First-principles data

Compound & Space group & Functional & Result \\
\hline
BiPdTeO6 & P-31c & r2SCAN & electron DOS effective mass 0.96 m_0; effective conduction band density of states (300 K) 2.3e+19 cm⁻³; energy of the next same-spin conduction band above the lowest conduction band 0.50 eV; mh* 5.9 m_0; hole DOS mass mdh 5.9 m_0; NV (300 K) 3.6e+20 cm⁻³ \\
Cu2MgSe2 & P2_1 & r2SCAN & electron DOS effective mass 0.22 m_0; effective conduction band density of states (300 K) 2.5e+18 cm⁻³; energy of the next conduction band above the lowest one 0.82 eV; mh* 0.74 m_0; hole DOS mass mdh 3.2 m_0; NV (300 K) 1.4e+20 cm⁻³ \\
KVPS5 & C2/m & r²SCAN+rVV10 & electron DOS effective mass 6.3 m_0; effective conduction band density of states (300 K) 4e+20 cm⁻³; energy of the next same-spin conduction band above the lowest conduction band 0.22 eV; ΔE from CBM to opposite-spin CBM 0.67 eV; mh* 2.5 m_0; hole DOS mass mdh 2.1 m_0 \\
SrLaAuSe2S & Cmcm & r²SCAN+rVV10 & electron DOS effective mass 0.27 m_0; effective conduction band density of states (300 K) 3.4e+18 cm⁻³; energy of the next conduction band above the lowest one 0.46 eV; mh* 0.87 m_0; hole DOS mass mdh 0.97 m_0; NV (300 K) 2.4e+19 cm⁻³ \\
vaterite CaCO3 & C2/c & r2SCAN & electron DOS effective mass 3.7 m_0; effective conduction band density of states (300 K) 1.8e+20 cm⁻³; energy of the next conduction band above the lowest one 0.00 eV; mh* 14 m_0; hole DOS mass mdh 16 m_0; NV (300 K) 1.5e+21 cm⁻³ \\
C11H11FN2O & P21 & r²SCAN+rVV10 & electron DOS effective mass 6.7 m_0; effective conduction band density of states (300 K) 4.4e+20 cm⁻³; energy of the next conduction band above the lowest one 0.12 eV; mh* 8.0 m_0; hole DOS mass mdh 9.2 m_0; NV (300 K) 7e+20 cm⁻³ \\
TlGdTe2 & R-3m & r²SCAN+rVV10 & electron DOS effective mass 2.7 m_0; effective conduction band density of states (300 K) 1.1e+20 cm⁻³; energy of the next same-spin conduction band above the lowest conduction band 0.05 eV; mh* 0.27 m_0; hole DOS mass mdh 0.26 m_0; NV (300 K) 3.4e+18 cm⁻³ \\
Ca2PaS4 & Pbam & r2SCAN & electron DOS effective mass 7.0 m_0; effective conduction band density of states (300 K) 4.7e+20 cm⁻³; energy of the next same-spin conduction band above the lowest conduction band 0.00 eV; hole DOS mass mdh 25 m_0; NV (300 K) 3.1e+21 cm⁻³; E(VB) − E(VB−1) in the spin channel of the valence-band maximum 0.00 eV \\
Ag2NpO2(PO4)2 & C2/m & r2SCAN & electron DOS effective mass 8.5 m_0; effective conduction band density of states (300 K) 6.3e+20 cm⁻³; energy of the next same-spin conduction band above the lowest conduction band 0.00 eV; ΔE from CBM to opposite-spin CBM 1.41 eV; hole DOS mass mdh 28 m_0; NV (300 K) 3.8e+21 cm⁻³ \\
Hg(HF)2(AsF6)2 & P-1 & r²SCAN+rVV10 & electron DOS effective mass 1.1 m_0; effective conduction band density of states (300 K) 3e+19 cm⁻³; energy of the next conduction band above the lowest one 2.45 eV; mh* 25 m_0; hole DOS mass mdh 21 m_0; NV (300 K) 2.5e+21 cm⁻³ \\
BaCu2SnSe4 & I222 & r²SCAN+rVV10 & electron DOS effective mass 0.43 m_0; effective conduction band density of states (300 K) 7e+18 cm⁻³; energy of the next conduction band above the lowest one 1.48 eV; mh* 0.60 m_0; hole DOS mass mdh 0.62 m_0; NV (300 K) 1.2e+19 cm⁻³ \\
Cd2AsCl2 & P2_1/c & r²SCAN+rVV10 & electron DOS effective mass 0.77 m_0; effective conduction band density of states (300 K) 1.7e+19 cm⁻³; energy of the next conduction band above the lowest one 0.00 eV; mh* 0.52 m_0; hole DOS mass mdh 1.1 m_0; NV (300 K) 3e+19 cm⁻³ \\
kesterite Cu2ZnGeS4 & I-4 & r2SCAN & electron DOS effective mass 0.20 m_0; effective conduction band density of states (300 K) 2.3e+18 cm⁻³; energy of the next conduction band above the lowest one 1.12 eV; mh* 0.93 m_0; hole DOS mass mdh 1.2 m_0; NV (300 K) 3.1e+19 cm⁻³ \\
Ag3AuS2 & I4_132 & r2SCAN & electron DOS effective mass 0.24 m_0; effective conduction band density of states (300 K) 3e+18 cm⁻³; energy of the next conduction band above the lowest one 0.55 eV; mh* 0.83 m_0; hole DOS mass mdh 1.2 m_0; NV (300 K) 3.5e+19 cm⁻³ \\
KGaO2 & Pbca & r2SCAN & electron DOS effective mass 0.39 m_0; effective conduction band density of states (300 K) 6.2e+18 cm⁻³; energy of the next conduction band above the lowest one 0.64 eV; mh* 9.5 m_0; hole DOS mass mdh 13 m_0; NV (300 K) 1.2e+21 cm⁻³ \\
AgZn2InTe4 & I-42m & r²SCAN+rVV10 & electron DOS effective mass 0.098 m_0; effective conduction band density of states (300 K) 7.7e+17 cm⁻³; energy of the next conduction band above the lowest one 1.19 eV; mh* 0.48 m_0; hole DOS mass mdh 1.1 m_0; NV (300 K) 2.8e+19 cm⁻³ \\